Relaxed structures from a DFT study of Cr on Ge's site in Ge4SeS3 (P-1)

They can include metastable forms and reference structures, such as a clean host or a free molecule. Learned potentials proposed many of the starting structures, and made any amorphous part.

A periodic cell (CrGe31S24Se8, charge +1, net moment 3 μB), relaxed in DD-RSH-CAM:
64
Lattice="2.3529 -11.3034 -0.0003 -11.5463 -0.0593 -0.0006 -3.515 2.8268 -10.6645" pbc="T T T"
Cr -1.364 -7.147 -10.014
Ge -6.796 -7.439 -9.42
Ge -10.322 -4.617 -9.425
Ge -4.533 -4.585 -9.354
Ge -8.01 -1.79 -9.406
Ge -2.221 -1.783 -9.389
Ge -5.704 1.064 -9.422
Ge -11.374 0.947 -9.326
S -3.508 -7.812 -9.2
S -12.732 -4.954 -9.219
S -9.13 -7.924 -9.113
S -6.906 -5.014 -9.067
S -10.385 -2.216 -9.088
S -4.613 -2.174 -9.063
S -13.787 0.559 -9.134
S -8.074 0.627 -9.091
Se -0.618 -7.72 -7.589
S -9.799 -5.047 -7.086
S -5.162 0.686 -7.083
S -3.975 -5.011 -7.022
S -10.88 0.581 -6.972
Se -6.299 -7.821 -6.934
Se -7.518 -2.155 -6.911
Se -1.744 -2.116 -6.911
Ge -2.808 1.163 -6.866
Ge -9.764 -7.444 -6.846
Ge -3.762 -7.408 -6.785
Ge -1.6 -4.68 -6.791
Ge -7.421 -4.702 -6.719
Ge -10.762 -1.824 -6.715
Ge -4.993 -1.714 -6.712
Ge -8.503 0.96 -6.719
Ge -5.308 -3.851 -3.957
Ge -8.802 -1.177 -4.029
Ge -9.868 -9.541 -3.85
Ge -4.194 -9.495 -3.888
Ge -7.706 -6.785 -3.901
Ge -1.965 -6.694 -3.865
Ge -11.093 -3.871 -3.894
Ge -3.069 -1.067 -3.94
Se -5.186 -6.392 -3.716
Se -6.313 -0.725 -3.711
Se -10.984 -6.406 -3.641
S -8.712 -3.559 -3.627
S -2.939 -3.461 -3.623
Se -12.095 -0.736 -3.573
S -7.534 -9.186 -3.468
S -1.838 -9.084 -3.548
S -5.771 -3.538 -1.585
S -9.15 -0.771 -1.611
S -3.489 -0.658 -1.578
S -4.719 -9.168 -1.483
S -8.066 -6.326 -1.548
S -2.359 -6.253 -1.522
S -0.038 -3.399 -1.482
S 1.132 -9.126 -1.443
Ge -8.155 -3.911 -1.262
Ge -2.47 -3.825 -1.25
Ge -7.008 -9.734 -1.193
Ge -1.316 -9.571 -1.18
Ge -4.742 -6.698 -1.201
Ge -11.469 -1.108 -1.16
Ge -5.843 -1.13 -1.212
Ge -10.428 -6.706 -1.126

A periodic cell (CrGe31S24Se8, net moment 4 μB), relaxed in DD-RSH-CAM:
64
Lattice="2.3529 -11.3034 -0.0003 -11.5463 -0.0593 -0.0006 -3.515 2.8268 -10.6645" pbc="T T T"
Cr -1.474 -7.064 -9.822
Ge -6.824 -7.471 -9.396
Ge -10.293 -4.58 -9.398
Ge -4.499 -4.621 -9.351
Ge -8.006 -1.801 -9.386
Ge -2.213 -1.76 -9.393
Ge -5.739 1.021 -9.4
Ge -11.431 0.982 -9.34
S -3.665 -7.946 -9.151
S -12.641 -4.782 -9.15
S -9.191 -7.901 -9.091
S -6.875 -5.038 -9.065
S -10.357 -2.187 -9.068
S -4.597 -2.213 -9.065
S -13.831 0.603 -9.114
S -8.105 0.587 -9.074
Se -0.684 -7.678 -7.395
S -9.761 -5.046 -7.055
S -5.167 0.634 -7.056
S -3.929 -5.065 -7.04
S -10.92 0.599 -6.98
Se -6.377 -7.821 -6.897
Se -7.496 -2.174 -6.901
Se -1.76 -2.061 -6.899
Ge -3.814 -7.48 -6.782
Ge -9.78 -7.442 -6.792
Ge -1.556 -4.63 -6.779
Ge -2.83 1.168 -6.814
Ge -7.389 -4.718 -6.714
Ge -10.784 -1.79 -6.699
Ge -4.971 -1.756 -6.71
Ge -8.555 0.962 -6.709
Ge -5.301 -3.876 -3.968
Ge -8.809 -1.175 -4.021
Ge -3.063 -1.082 -3.967
Ge -4.155 -9.519 -3.925
Ge -7.692 -6.806 -3.935
Ge -1.939 -6.728 -3.915
Ge -11.077 -3.913 -3.939
Ge -9.864 -9.564 -3.842
Se -10.959 -6.447 -3.685
Se -5.172 -6.415 -3.731
S -8.701 -3.567 -3.657
S -2.935 -3.482 -3.653
Se -12.081 -0.775 -3.662
Se -6.308 -0.752 -3.741
S -1.795 -9.117 -3.593
S -7.517 -9.202 -3.537
S -8.062 -6.337 -1.575
S -2.322 -6.291 -1.565
S -5.771 -3.543 -1.603
S -9.154 -0.783 -1.632
S -3.478 -0.672 -1.597
S -4.645 -9.188 -1.537
S -0.02 -3.485 -1.548
S 1.133 -9.131 -1.409
Ge -8.161 -3.92 -1.293
Ge -2.439 -3.868 -1.283
Ge -6.967 -9.705 -1.222
Ge -1.303 -9.582 -1.212
Ge -10.425 -6.717 -1.165
Ge -4.699 -6.74 -1.218
Ge -11.509 -1.172 -1.204
Ge -5.84 -1.132 -1.24

A periodic cell (CrGe31S24Se8, charge -1, net moment 5 μB), relaxed in DD-RSH-CAM with forces of up to 0.12 eV/Å left:
64
Lattice="2.3529 -11.3034 -0.0003 -11.5463 -0.0593 -0.0006 -3.515 2.8268 -10.6645" pbc="T T T"
Cr -1.415 -7.119 -9.936
Ge -6.797 -7.474 -9.396
Ge -10.331 -4.583 -9.387
Ge -13.747 -1.851 -9.391
Ge -8.025 -1.785 -9.397
Ge -11.424 0.979 -9.356
Ge -5.752 1.049 -9.401
Ge -4.494 -4.639 -9.347
S -9.165 -7.895 -9.119
S -3.653 -7.908 -9.134
S -6.881 -5.035 -9.063
S -12.687 -4.796 -9.138
S -10.381 -2.18 -9.062
S -4.593 -2.224 -9.072
S -13.827 0.578 -9.134
S -8.12 0.609 -9.073
Se -0.663 -7.705 -7.481
S -5.172 0.637 -7.058
S -9.773 -5.051 -7.04
S -3.947 -5.06 -7.025
S -10.935 0.609 -6.978
Se -6.376 -7.83 -6.877
Se -7.501 -2.178 -6.916
Se -1.76 -2.071 -6.883
Ge -9.783 -7.455 -6.815
Ge -3.813 -7.473 -6.774
Ge -1.57 -4.649 -6.78
Ge -2.824 1.156 -6.837
Ge -7.402 -4.724 -6.709
Ge -10.787 -1.784 -6.684
Ge -4.974 -1.755 -6.712
Ge -8.56 0.952 -6.688
Ge -8.833 -1.136 -3.976
Ge -9.882 -9.551 -3.858
Ge -4.122 -9.498 -3.942
Ge -7.692 -6.819 -3.925
Ge -1.925 -6.744 -3.933
Ge -11.086 -3.889 -3.905
Ge -5.293 -3.865 -3.943
Ge -3.042 -1.067 -3.941
S -1.728 -9.139 -3.653
Se -10.938 -6.449 -3.716
Se -5.166 -6.41 -3.719
Se -6.312 -0.736 -3.742
S -8.704 -3.537 -3.647
S -2.923 -3.474 -3.637
Se -12.059 -0.766 -3.642
S -7.537 -9.207 -3.502
S -4.572 -9.224 -1.565
S -8.076 -6.336 -1.565
S -2.304 -6.315 -1.573
S -5.784 -3.544 -1.586
S -9.167 -0.77 -1.579
S -3.486 -0.665 -1.573
S 0.008 -3.529 -1.539
S 1.112 -9.114 -1.432
Ge -1.353 -9.56 -1.263
Ge -8.178 -3.919 -1.29
Ge -2.392 -3.889 -1.277
Ge -7.018 -9.704 -1.158
Ge -4.673 -6.805 -1.227
Ge -10.456 -6.679 -1.197
Ge -5.854 -1.112 -1.243
Ge -11.521 -1.105 -1.149

A periodic cell (CrGe31S24Se8, charge -2, net moment 4 μB), relaxed in DD-RSH-CAM:
64
Lattice="2.3529 -11.3034 -0.0003 -11.5463 -0.0593 -0.0006 -3.515 2.8268 -10.6645" pbc="T T T"
Cr -1.498 -7.042 -10.01
Ge -6.806 -7.488 -9.41
Ge -10.331 -4.578 -9.408
Ge -4.487 -4.646 -9.359
Ge -13.724 -1.858 -9.396
Ge -8.034 -1.791 -9.418
Ge -11.402 0.97 -9.352
Ge -5.751 1.053 -9.442
S -9.182 -7.899 -9.128
S -3.679 -7.904 -9.137
S -6.875 -5.051 -9.061
S -12.696 -4.769 -9.129
S -10.39 -2.167 -9.058
S -4.572 -2.229 -9.072
S -13.803 0.579 -9.13
S -8.131 0.599 -9.081
Se -0.673 -7.692 -7.525
S -5.152 0.633 -7.079
S -9.771 -5.057 -7.046
S -3.945 -5.07 -7.034
S -10.918 0.604 -6.968
Se -6.377 -7.829 -6.887
Se -7.5 -2.171 -6.919
Se -1.753 -2.06 -6.878
Ge -9.802 -7.46 -6.821
Ge -3.811 -7.486 -6.78
Ge -1.565 -4.647 -6.78
Ge -2.813 1.179 -6.846
Ge -7.409 -4.719 -6.711
Ge -10.781 -1.784 -6.684
Ge -4.972 -1.75 -6.716
Ge -8.549 0.955 -6.705
Ge -1.89 -6.765 -3.98
Ge -4.066 -9.501 -3.936
Ge -7.704 -6.87 -3.863
Ge -11.116 -3.892 -3.895
Ge -5.278 -3.895 -3.906
Ge -8.86 -1.104 -3.91
Ge -3.002 -1.071 -3.876
Ge -9.934 -9.529 -3.845
Se -10.913 -6.461 -3.818
Se -6.321 -0.755 -3.762
S -1.658 -9.158 -3.74
Se -5.169 -6.447 -3.717
S -8.716 -3.511 -3.66
S -2.909 -3.484 -3.615
Se -12.046 -0.721 -3.514
S -7.606 -9.237 -3.396
S -4.357 -9.252 -1.612
S -2.258 -6.365 -1.613
S -8.138 -6.301 -1.553
S 0.056 -3.715 -1.576
S -5.805 -3.523 -1.577
S -3.52 -0.629 -1.554
S 1.016 -9.022 -1.479
S -9.102 -0.8 -1.501
Ge -1.444 -9.486 -1.327
Ge 0.98 -6.524 -1.276
Ge -8.209 -3.889 -1.313
Ge -2.282 -3.948 -1.279
Ge -5.881 -1.088 -1.261
Ge -4.606 -6.925 -1.243
Ge -7.225 -9.828 -1.009
Ge -11.422 -0.882 -0.986

A periodic cell (CrGe31S24Se8, charge +4), relaxed in DD-RSH-CAM:
64
Lattice="2.3529 -11.3034 -0.0003 -11.5463 -0.0593 -0.0006 -3.515 2.8268 -10.6645" pbc="T T T"
Ge -6.832 -7.154 -9.896
Ge -2.409 -1.621 -9.701
Ge -4.47 -4.532 -9.534
Ge -11.652 1.116 -9.45
Ge -7.985 -1.768 -9.42
Ge -10.121 -4.711 -9.329
Ge -5.584 0.879 -9.316
S -2.901 -8.016 -9.109
S -9.821 -7.793 -9.123
S -6.825 -4.89 -9.147
S -10.3 -2.292 -9.07
S -4.615 -2.173 -9.066
S -8.005 0.605 -9.094
S -12.383 -5.485 -9.033
S -14.023 0.837 -9.02
Cr -12.147 -7.845 -8.851
Se -6.352 -7.771 -7.284
Se -1.695 -2.169 -7.278
S -3.869 -5.075 -7.214
S -10.986 0.654 -7.143
S -9.598 -5.064 -6.971
Se -7.438 -2.207 -6.968
Ge -3.823 -7.448 -6.93
S -5.14 0.519 -6.926
Ge -9.562 -7.412 -6.782
Ge -1.529 -4.688 -6.814
Ge -10.8 -1.726 -6.754
Ge -8.614 1.045 -6.77
Ge -7.208 -4.729 -6.714
Se -0.587 -7.837 -6.576
Ge -4.956 -1.852 -6.636
Ge -2.802 0.829 -6.575
Ge -7.694 -6.78 -3.977
Ge -5.355 -3.861 -4
Ge -8.899 -1.104 -3.971
Ge -3.125 -1.094 -3.95
Ge -9.956 -9.492 -3.931
Ge -4.143 -9.493 -3.911
Ge -11.12 -3.877 -3.946
Ge -1.958 -6.691 -3.832
Se -12.166 -0.744 -3.773
S -7.565 -9.161 -3.677
Se -5.196 -6.367 -3.71
Se -6.379 -0.725 -3.718
Se -10.989 -6.379 -3.558
S -8.77 -3.499 -3.553
S -3.021 -3.469 -3.577
S -1.803 -9.106 -3.492
S -8.064 -6.347 -1.586
S -5.867 -3.513 -1.636
S -0.132 -3.418 -1.589
S -9.316 -0.671 -1.624
S -3.501 -0.702 -1.604
S 1.141 -9.16 -1.515
S -4.682 -9.144 -1.526
S -2.348 -6.258 -1.503
Ge -7.096 -9.548 -1.335
Ge -8.18 -3.955 -1.271
Ge -5.902 -1.12 -1.266
Ge -0.153 -1.004 -1.315
Ge -1.198 -9.635 -1.246
Ge -10.374 -6.822 -1.153
Ge -4.724 -6.702 -1.181
Ge -2.475 -3.857 -1.227

A periodic cell (CrGe31S24Se8, charge +4, net moment 2 μB), relaxed in DD-RSH-CAM:
64
Lattice="2.3529 -11.3034 -0.0003 -11.5463 -0.0593 -0.0006 -3.515 2.8268 -10.6645" pbc="T T T"
Ge -6.817 -7.17 -9.912
Ge -2.396 -1.635 -9.68
Ge -4.463 -4.543 -9.526
Ge -11.635 1.139 -9.467
Ge -8.002 -1.793 -9.429
Ge -10.126 -4.726 -9.332
Ge -5.621 0.894 -9.326
S -3.049 -8.037 -9.128
Cr -12.149 -7.86 -9.068
S -9.675 -7.815 -9.088
S -12.399 -5.428 -9.113
S -6.806 -4.923 -9.144
S -10.302 -2.302 -9.075
S -4.614 -2.187 -9.086
S -8.022 0.568 -9.099
S -14.003 0.825 -9.044
Se -6.305 -7.811 -7.374
Se -1.693 -2.193 -7.268
S -3.848 -5.112 -7.236
S -10.978 0.623 -7.166
S -9.631 -5.091 -6.988
Se -7.442 -2.231 -6.988
Ge -3.821 -7.488 -6.925
Ge -1.508 -4.728 -6.877
S -5.165 0.539 -6.947
Ge -10.796 -1.753 -6.759
Ge -8.627 1.034 -6.788
Ge -9.564 -7.495 -6.669
Ge -7.267 -4.764 -6.705
Ge -4.959 -1.843 -6.659
Se -0.578 -7.838 -6.629
Ge -2.814 0.894 -6.597
Ge -5.339 -3.846 -3.975
Ge -8.885 -1.105 -3.975
Ge -3.129 -1.075 -3.953
Ge -9.954 -9.471 -3.939
Ge -4.14 -9.476 -3.905
Ge -7.711 -6.73 -3.935
Ge -1.946 -6.695 -3.856
Ge -11.124 -3.87 -3.929
Se -12.164 -0.724 -3.768
S -7.574 -9.125 -3.659
Se -5.203 -6.349 -3.663
Se -6.369 -0.711 -3.681
S -3.014 -3.448 -3.561
S -1.801 -9.1 -3.455
Se -10.981 -6.373 -3.508
S -8.775 -3.495 -3.533
S -5.873 -3.494 -1.606
S -0.132 -3.391 -1.565
S -9.309 -0.661 -1.639
S -3.512 -0.681 -1.583
S -4.694 -9.115 -1.525
S 1.142 -9.142 -1.511
S -8.067 -6.328 -1.533
S -2.342 -6.252 -1.518
Ge -7.094 -9.547 -1.319
Ge -11.689 -1.044 -1.313
Ge -1.182 -9.634 -1.216
Ge -4.704 -6.68 -1.156
Ge -8.195 -3.928 -1.233
Ge -2.477 -3.858 -1.204
Ge -5.904 -1.113 -1.234
Ge -10.367 -6.814 -1.102

A periodic cell (CrGe31S24Se8, charge +2), relaxed in DD-RSH-CAM:
64
Lattice="2.3529 -11.3034 -0.0003 -11.5463 -0.0593 -0.0006 -3.515 2.8268 -10.6645" pbc="T T T"
Cr -1.419 -7.146 -9.879
Ge -8.016 -1.76 -9.465
Ge -5.759 1.054 -9.45
Ge -6.793 -7.475 -9.412
Ge -10.266 -4.601 -9.44
Ge -4.469 -4.618 -9.368
Ge -13.761 -1.805 -9.445
Ge -11.441 0.978 -9.376
S -3.573 -7.894 -9.191
S -12.61 -4.919 -9.2
S -9.16 -7.917 -9.112
S -6.825 -5.035 -9.053
S -10.316 -2.218 -9.052
S -13.824 0.562 -9.114
S -8.102 0.597 -9.072
S -4.541 -2.218 -9.041
Se -0.64 -7.731 -7.466
S -9.731 -5.06 -7.12
S -3.885 -5.074 -7.076
S -5.162 0.632 -7.107
Se -7.445 -2.193 -7.026
Se -1.69 -2.15 -7.005
S -10.913 0.568 -7.014
Se -6.335 -7.832 -6.914
Ge -9.761 -7.463 -6.814
Ge -3.772 -7.486 -6.804
Ge -1.504 -4.71 -6.819
Ge -2.839 1.156 -6.789
Ge -7.37 -4.724 -6.72
Ge -10.749 -1.803 -6.68
Ge -4.954 -1.731 -6.69
Ge -8.563 0.957 -6.677
Ge -7.685 -6.782 -3.951
Ge -5.308 -3.849 -3.997
Ge -8.878 -1.114 -3.964
Ge -4.168 -9.463 -3.916
Ge -1.922 -6.708 -3.936
Ge -11.112 -3.883 -3.934
Ge -3.112 -1.032 -3.925
Ge -9.892 -9.495 -3.816
Se -5.182 -6.358 -3.653
Se -6.377 -0.703 -3.706
S -1.799 -9.09 -3.586
Se -10.968 -6.386 -3.593
S -8.762 -3.5 -3.577
Se -12.145 -0.713 -3.601
S -7.529 -9.168 -3.514
S -2.982 -3.421 -3.547
S -8.058 -6.311 -1.568
S -2.331 -6.261 -1.562
S -5.845 -3.496 -1.645
S -9.233 -0.739 -1.591
S -3.542 -0.641 -1.58
S -4.673 -9.156 -1.512
S -0.087 -3.42 -1.545
S 1.146 -9.116 -1.379
Ge -8.174 -3.929 -1.253
Ge -7.011 -9.649 -1.195
Ge -1.302 -9.535 -1.198
Ge -4.677 -6.733 -1.159
Ge -2.444 -3.876 -1.215
Ge -11.583 -1.108 -1.162
Ge -5.899 -1.097 -1.227
Ge -10.383 -6.729 -1.063

A periodic cell (CrGe31S24Se8, charge +2, net moment 4 μB), relaxed in DD-RSH-CAM with forces of up to 0.10 eV/Å left:
64
Lattice="2.3529 -11.3034 -0.0003 -11.5463 -0.0593 -0.0006 -3.515 2.8268 -10.6645" pbc="T T T"
Cr -1.453 -7.092 -9.834
Ge -8.02 -1.756 -9.467
Ge -6.802 -7.484 -9.401
Ge -10.243 -4.582 -9.434
Ge -4.463 -4.622 -9.362
Ge -13.747 -1.806 -9.427
Ge -11.444 0.979 -9.379
Ge -5.774 1.033 -9.445
S -3.663 -7.943 -9.173
S -12.568 -4.813 -9.167
S -9.18 -7.916 -9.114
S -10.306 -2.21 -9.06
S -13.827 0.57 -9.116
S -8.11 0.585 -9.075
S -6.818 -5.044 -9.046
S -4.529 -2.222 -9.038
Se -0.672 -7.706 -7.403
S -9.713 -5.056 -7.123
S -3.862 -5.086 -7.079
S -5.171 0.613 -7.111
Se -7.443 -2.202 -7.039
Se -1.689 -2.12 -6.965
S -10.913 0.566 -7.015
Se -6.37 -7.832 -6.895
Ge -9.763 -7.46 -6.818
Ge -3.797 -7.506 -6.798
Ge -1.489 -4.68 -6.793
Ge -2.848 1.154 -6.796
Ge -7.355 -4.728 -6.714
Ge -10.74 -1.804 -6.683
Ge -4.956 -1.746 -6.687
Ge -8.566 0.954 -6.675
Ge -7.684 -6.785 -3.959
Ge -5.317 -3.849 -3.986
Ge -8.873 -1.115 -3.969
Ge -4.152 -9.462 -3.924
Ge -1.92 -6.712 -3.936
Ge -11.112 -3.89 -3.947
Ge -3.119 -1.034 -3.923
Ge -9.872 -9.512 -3.831
Se -6.37 -0.704 -3.719
S -1.786 -9.092 -3.592
Se -10.965 -6.395 -3.612
Se -5.184 -6.357 -3.641
S -8.762 -3.502 -3.586
Se -12.143 -0.733 -3.637
S -7.511 -9.171 -3.541
S -2.99 -3.425 -3.541
S -8.066 -6.307 -1.579
S -2.323 -6.261 -1.56
S -5.85 -3.493 -1.638
S -0.087 -3.439 -1.567
S -9.226 -0.743 -1.604
S -3.543 -0.644 -1.577
S -4.639 -9.159 -1.519
S 1.146 -9.114 -1.391
Ge -8.181 -3.925 -1.257
Ge -6.987 -9.637 -1.214
Ge -1.311 -9.542 -1.198
Ge -4.664 -6.739 -1.154
Ge -2.438 -3.876 -1.215
Ge -11.586 -1.127 -1.193
Ge -5.905 -1.093 -1.233
Ge -10.395 -6.721 -1.087

A periodic cell (CrGe31S24Se8, charge +4, net moment 4 μB), relaxed in DD-RSH-CAM:
64
Lattice="2.3529 -11.3034 -0.0003 -11.5463 -0.0593 -0.0006 -3.515 2.8268 -10.6645" pbc="T T T"
Cr -1.294 -7.262 -10.043
Ge -6.78 -7.446 -9.479
Ge -4.561 -4.522 -9.466
Ge -2.362 -1.739 -9.528
Ge -10.166 -4.673 -9.421
Ge -7.979 -1.805 -9.436
Ge -11.364 0.918 -9.434
Ge -5.692 1.008 -9.428
S -12.585 -5.068 -9.254
S -9.092 -7.955 -9.193
S -3.458 -7.877 -9.213
S -13.793 0.525 -9.217
S -6.86 -5.031 -9.126
S -10.302 -2.29 -9.054
S -4.651 -2.158 -9.101
S -8.05 0.588 -9.068
Se -0.539 -7.797 -7.585
S -3.961 -5.046 -7.218
Se -1.715 -2.178 -7.165
S -9.701 -5.12 -7.085
S -10.89 0.537 -7.097
S -5.14 0.652 -7.081
Se -6.275 -7.855 -7.033
Se -7.473 -2.202 -6.961
Ge -9.673 -7.524 -6.88
Ge -1.595 -4.727 -6.882
Ge -2.787 1.086 -6.866
Ge -3.734 -7.441 -6.849
Ge -7.336 -4.744 -6.711
Ge -10.767 -1.846 -6.731
Ge -4.978 -1.735 -6.672
Ge -8.528 0.93 -6.725
Ge -5.379 -3.826 -3.979
Ge -8.825 -1.177 -4.016
Ge -4.163 -9.457 -3.871
Ge -7.775 -6.779 -3.89
Ge -3.139 -1.002 -3.929
Ge -9.911 -9.475 -3.843
Ge -1.909 -6.702 -3.782
Ge -11.121 -3.89 -3.824
Se -5.262 -6.361 -3.693
S -3.016 -3.412 -3.65
Se -12.153 -0.688 -3.627
Se -6.341 -0.694 -3.65
S -7.564 -9.176 -3.513
S -8.746 -3.553 -3.525
S -1.827 -9.058 -3.372
Se -11.035 -6.338 -3.171
S -5.827 -3.518 -1.575
S -9.201 -0.767 -1.643
S -4.759 -9.152 -1.515
S -8.043 -6.352 -1.468
S -2.474 -6.179 -1.524
S -0.145 -3.328 -1.5
S -3.497 -0.658 -1.529
S 1.152 -9.121 -1.351
Ge -2.575 -3.751 -1.285
Ge -7.032 -9.725 -1.239
Ge -4.807 -6.692 -1.193
Ge -8.163 -3.945 -1.211
Ge -11.53 -1.06 -1.229
Ge -5.849 -1.119 -1.183
Ge -1.282 -9.598 -1.047
Ge -10.259 -6.809 -0.736

A periodic cell (CrGe31S24Se8, charge +2, net moment 4 μB), relaxed in DD-RSH-CAM:
64
Lattice="2.3529 -11.3034 -0.0003 -11.5463 -0.0593 -0.0006 -3.515 2.8268 -10.6645" pbc="T T T"
Cr -1.356 -7.154 -10.02
Ge -6.768 -7.469 -9.416
Ge -10.295 -4.625 -9.437
Ge -4.496 -4.61 -9.352
Ge -8.014 -1.79 -9.448
Ge -2.214 -1.794 -9.408
Ge -5.715 1.052 -9.446
Ge -11.374 0.928 -9.349
S -3.51 -7.825 -9.206
S -12.687 -4.961 -9.201
S -9.112 -7.946 -9.122
S -6.857 -5.041 -9.051
S -10.354 -2.238 -9.063
S -13.785 0.529 -9.135
S -8.073 0.604 -9.092
S -4.574 -2.207 -9.048
Se -0.611 -7.742 -7.584
S -9.764 -5.071 -7.116
S -5.163 0.658 -7.108
S -3.934 -5.048 -7.036
Se -7.483 -2.186 -6.978
S -10.878 0.556 -6.99
Se -6.291 -7.845 -6.924
Ge -9.749 -7.469 -6.861
Se -1.705 -2.153 -6.947
Ge -2.815 1.143 -6.86
Ge -3.745 -7.448 -6.795
Ge -1.561 -4.717 -6.788
Ge -7.395 -4.722 -6.716
Ge -10.743 -1.834 -6.692
Ge -4.976 -1.727 -6.696
Ge -8.503 0.938 -6.709
Ge -5.325 -3.855 -3.972
Ge -8.834 -1.156 -4.007
Ge -4.193 -9.487 -3.891
Ge -7.708 -6.797 -3.919
Ge -1.977 -6.705 -3.887
Ge -11.122 -3.873 -3.908
Ge -3.096 -1.054 -3.919
Ge -9.864 -9.543 -3.837
Se -5.2 -6.384 -3.676
Se -6.34 -0.722 -3.713
Se -11.004 -6.401 -3.617
S -8.75 -3.541 -3.609
S -2.969 -3.45 -3.584
Se -12.117 -0.744 -3.583
S -7.525 -9.19 -3.473
S -1.834 -9.085 -3.549
S -8.089 -6.324 -1.562
S -5.82 -3.534 -1.61
S -9.177 -0.778 -1.603
S -3.517 -0.66 -1.566
S -4.72 -9.176 -1.479
S -2.371 -6.254 -1.537
S -0.07 -3.395 -1.508
S 1.128 -9.113 -1.43
Ge -8.181 -3.925 -1.266
Ge -7.013 -9.728 -1.191
Ge -1.327 -9.568 -1.171
Ge -4.735 -6.719 -1.171
Ge -2.472 -3.843 -1.232
Ge -11.505 -1.103 -1.166
Ge -5.877 -1.128 -1.218
Ge -10.436 -6.708 -1.113
